Calculations on RbSr2As5 (Cmc21) with r2SCAN+rVV10 yield a ΔH$_{f}$ of -0.84 eV atom⁻¹.